Calculated properties

1. neutral Nb atom interacting with a neutral Xe atom in vacuum, energies in the center-of-mass system, collision at zero impact parameter, lowest state found: scalar-relativistic PBE0 (remark: not checked against measurements) distance of closest approach (at 1000 eV) 0.710 Å, distance of closest approach (at 3000 eV) 0.508 Å
2. neutral Ni atom interacting with a neutral Nb atom in vacuum, energies in the center-of-mass system, collision at zero impact parameter, lowest state found: scalar-relativistic MP2 (remark: not checked against measurements) distance of closest approach (at 1000 eV) 0.601 Å, distance of closest approach (at 3000 eV) 0.4215 Å